Calculated properties

a single Cu adatom on Ta(110) with Bi in a quarter of its top layer was studied in RPBE (remark: the same calculation in r2SCAN+rVV10 missed its lab check on metal adatoms; the adatom is metastable, as it's lower once it enters or rearranges the surface; probably depends on the cell's size; the added element's arrangement is assumed), where its adsorption energy from the free atom (negative if bound) equals -2.985 eV.